Simulation summary

Calculations on the Ge_Si–Ga_Si pair in α-quartz SiO2 (q = 0, S = 1/2, approximately C1 symmetry) with DD-PBE0 on HSE06 geometries (remark: HSE06, which gave the structure, may spread the hole too far) yield a net spin on all the Ga atoms of -0.01 electrons, a net spin on all the Ge atoms of -0.01 electrons, a net spin on all the O atoms of 1.02 electrons and a net spin on all the Si atoms of 0.00 electrons. With r2SCAN+rVV10, we obtain for the etch step *PH + HCl(g) → Cl (on 1 In) + *PH-H (HCl splitting its H-Cl bond; once the site has reacted with 1 HCl) on InP(110) (clean surface) (1.47 nm² surface cell) a zero-point correction to the activation barrier (from the adsorbed state) of -0.04 eV, a zero-point correction to the transition-state energy (relative to the separated reactants) of -0.05 eV, a zero-point correction to the adsorption energy before reaction of 0 eV and a zero-point correction to the reaction energy (from the separated reactants to the product) of 0.05 eV. Calculations on a free-standing (111) film of 5 cation layers cut from non-polar orthorhombic (Pbcn) HfO2 (indexed on a 4.9 × 5.7 × 5.2 Å cell, at -1.5% biaxial strain, bare) with PBEsol on r2SCAN+rVV10 geometries (remark: not checked against measurements; it may have no barrier to the lower form; only metastable) yield a surface energy (mean of both faces, relative to the equally strained crystal) of 1.43 J/m², an energy relative to the bulk monoclinic (P21/c) phase without strain of 567.1 meV per cation and a magnitude of the difference between its faces' vacuum levels of 0.14 eV. With LAK on r2SCAN geometries, we obtain for an O atom (bonded to 1 In and 2 Ga; 3.76 Å from the defect) at interstitial H (charge -1; as a hydroxyl; nearest metals In at 2.5 Å, Ga at 2.7 Å, In at 2.8 Å, In at 2.8 Å and In at 3.1 Å) in amorphous indium-gallium oxide (3:1 In:Ga) (remark: such values missed their lab check; a learned potential made the glass; metals trap two of the electrons, and in HSE06 such forms are almost never as stable as charge +1) a quadrupole coupling C_Q of ¹⁷O of 4.39 MHz. Calculations on Zr on Si's site near the interface of orthorhombic Hf0.5Zr0.5O2(100) on amorphous SiO2 (1.5 Å into the amorphous SiO2 from interface 1, at a site bonded to 4 O, Fermi level at the VBM of orthorhombic Hf0.5Zr0.5O2, against hcp Zr and Si) with DFT-r2SCAN (remark: one site in one model; not checked against measurements) yield a formation energy (charge 0) of -1.15 eV and a formation energy (charge -1) of 3.41 eV. With r2SCAN+rVV10, we obtain for the clean GaN(10-10) surface after uptake of 12.2 Cl atoms/nm² (0.99 nm² surface cell) (remark: a rebuilt layer, which a real surface needn't reach; from a provisional projection) a mean ICOHP of the intact back bonds to N before the modification (surface Ga bonded to 1 Cl of the added atoms) of -6.05 eV and a mean ICOHP of the intact back bonds to N after the modification (surface Ga bonded to 1 Cl of the added atoms) of -5.22 eV. Calculations on an O atom (neighbours In at 2.06 Å (which has 5 O), In at 2.09 Å (4 O), In at 2.10 Å (5 O); 2.63 Å from the defect) at interstitial H (charge -1; as H on metal; nearest metals Zn at 1.8 Å, In at 2.0 Å, In at 3.3 Å, In at 3.3 Å and In at 3.4 Å) in amorphous indium-zinc oxide (5:1 In:Zn) with DFT-r2SCAN (remark: such values missed their lab check; a learned potential made the glass; usually not the lowest form at this charge) yield a quadrupole coupling C_Q of ¹⁷O of 4.53 MHz and a field-gradient asymmetry η of 0.15. Calculations on a free-standing 2.2 nm thick (110) film of tetragonal Os-Al compound Os2Al3 (space group I4/mmm, tetragonal) (10-atomic-layer film with current flowing along [1-1-1] at 300 K) with PBEsol on rescaled r2SCAN geometries (remark: not checked against measurements) yield a ballistic conductance per width of 8.96 G₀/nm, a ballistic conductance per cross-sectional area of 0.316 ×10¹⁵ S/m², a ratio to the bulk's ballistic conductance per area of 1.02 and a ratio to the bulk's conductivity (at the same constant relaxation time) of 0.667. Calculations on an intermediate of the gas-phase ligand exchange Co(EtCp)2 + AlH3 → CoH(EtCp) + AlH2(EtCp) (multiplicity 2, with the old bond retained and the new bond formed) with ωB97X-D3(BJ) yield a Al-C distance (bond that the reaction forms) of 2.11 Å and a Al-C Mayer bond order (bond that the reaction forms) of 0.81. With HISS, we obtain for C on O's site next to a vacancy of O in alpha-Al2O3 (space group R-3c) (net spin 1 μB at charge +3 and 0 μB at charge +2) (remark: it has rearranged away from the named sites; one charge is never the lowest (negative U)) a mass-weighted displacement ΔQ between the charge states (+3/+2) of 1.70 amu^½ Å and a largest displacement of an atom between the charge states (+3/+2) of 0.20 Å. With DFT-HSE06, we obtain for the Ti_Zr–C_O pair in monoclinic ZrO2 (space group P2_1/c, monoclinic) (charge -1, spin 1/2, on the O site with 4 Zr at a mean 2.21 Å, about C1 symmetry, nucleus: O with 1 Ti at 2.02 Å and 2 Zr at 2.06 to 2.13 Å, 2.74 Å from the atom with the most spin) (remark: this charge is never the stable one) a net p spin on the atom (in its PAW sphere) of 0.010 electrons. Calculations on a surface Ga atom (bonded to 3 O, and to Mo of the adsorbate; level with the adsorbate-free surface's top heavy atom) beside intact adsorbed Mo(CO)6 on bare β-Ga2O3(010) (coverage 0.73 per nm²) with PBEsol ΔSCF on r2SCAN+rVV10 geometries (remark: its lab check passed, but had no case like this; the surface is metastable, as it has a lower form) yield a core-level Ga 2p3/2 binding-energy shift (relative to the substrate's own line) of 0.78 eV.